Calculated properties

amorphous In-Ga oxide (In:Ga = 1:2), Ga atom (neighbours O at 1.80, 1.85 and 1.90 Å; H at 1.66 Å; nearest metal Ga at 3.07 Å; 1.66 Å from the defect) at an O vacancy holding one H (charge +1; as H on metal; the missing O was bonded to 1 In and 2 Ga; nearest metals Ga at 1.7 Å, In at 2.2 Å, Ga at 2.4 Å, In at 3.2 Å and Ga at 3.6 Å) / r2SCAN ΔSCF (remark: not checked against measurements; a learned potential made the glass; without the cell's charged background, about 0.2 eV higher per unit of positive charge) / core-electron binding energy shift ΔCEBE of Ga 2p from the Ga mean in the defect-free film 0.38 eV
amorphous In-Ga-Zn oxide (In:Ga:Zn = 1:4:1), Ga atom (neighbours O at 1.84, 1.85 and 1.99 Å; H at 1.56 Å; nearest metal Ga at 2.99 Å; 1.56 Å from the defect) at an O vacancy holding two H (charge 0; as two H on metals; the missing O was bonded to 2 Ga and 1 Zn; nearest metals Ga at 1.8 Å, Ga at 2.4 Å, Zn at 2.6 Å, Ga at 3.0 Å and Ga at 3.6 Å) / HSE06 ΔSCF on r2SCAN geometries (remark: not checked against measurements; a learned potential made the glass; includes a lasting rearrangement of the glass) / core-electron binding energy shift ΔCEBE of Ga 2p from the Ga mean in the defect-free film -0.36 eV
a-GaZnO (Ga:Zn = 5:1), Ga atom (with a share of the trapped electrons; neighbours O at 1.92, 1.95 and 2.04 Å; nearest metal Ga at 2.52 Å; 1.59 Å from the defect) at an O vacancy (charge 0; the missing O was bonded to 2 Ga and 1 Zn; nearest metals Ga at 1.2 Å, Ga at 1.6 Å, Zn at 2.5 Å, Ga at 3.1 Å and Ga at 3.3 Å) / r2SCAN ΔSCF (remark: not checked against measurements; a learned potential made the glass) / core-electron binding energy shift ΔCEBE of Ga 2p from the Ga mean in the defect-free film -0.01 eV
rock salt MgO, vacancy-Ga pair (V_O–Ga_Mg), charge -1, atom: Ga with 5 O at 2.31 to 2.49 Å and 8 Mg at 2.86 to 2.98 Å, part of the defect / HSE06 ΔSCF on r2SCAN geometries (remark: such values missed their lab check, which had only other elements) / Ga 2p XPS chemical shift vs. Ga on the Mg site (q = +1) -3.18 eV
a-InGaO (In:Ga = 2:1), Ga atom (with a share of the trapped electrons; neighbours O at 1.80, 1.85 and 1.86 Å; nearest metal In at 2.63 Å; 3.66 Å from the defect) at interstitial H (charge -1; as a hydroxyl; nearest metals In at 2.6 Å, In at 2.6 Å, In at 2.6 Å, Ga at 2.8 Å and In at 2.9 Å) / HSE06 ΔSCF on r2SCAN geometries (remark: not checked against measurements; a learned potential made the glass; it may ionize in a larger cell; metals trap two of the electrons, and in HSE06 such forms are almost never as stable as charge +1; without the cell's charged background, about 0.2 eV higher per unit of positive charge) / core-electron binding energy shift ΔCEBE of Ga 2p from the Ga mean in the defect-free film -0.60 eV
amorphous In-Ga oxide (In:Ga = 1:5), Ga atom (neighbours O at 1.88, 1.91, 1.94, 1.95 and 2.04 Å; nearest metal Ga at 3.13 Å), defect-free, quenched sample 3 / HSE06 ΔSCF on r2SCAN geometries (remark: not checked against measurements; a learned potential made the glass) / core-electron binding energy shift ΔCEBE of Ga 2p from the Ga mean in the defect-free film 0.00 eV
amorphous Ga-Zn oxide (Ga:Zn = 2:1), Ga atom (neighbours O at 1.78, 1.85, 1.86 and 1.90 Å; nearest metal Ga at 2.85 Å), defect-free, quenched sample 7 / LAK ΔSCF on r2SCAN geometries (remark: not checked against measurements; a learned potential made the glass) / core-electron binding energy shift ΔCEBE of Ga 2p from the Ga mean in the defect-free film -0.03 eV
monoclinic Ga₂O₃, O-Zr pair (Oᵢ–Zr_Ga), charge -1, on the Ga site with 6 O at 1.94 to 2.07 Å, atom: Ga with 5 O at 1.89 to 1.91 Å, 1.9 Å from the defect / PBEsol ΔSCF on r2SCAN geometries (remark: such values missed their lab check, which had only other elements) / Ga 2p core-level shift relative to the same site in the perfect crystal -0.92 eV / Ga 2p core-level binding energy shift relative to the average over Ga sites in the perfect crystal -0.85 eV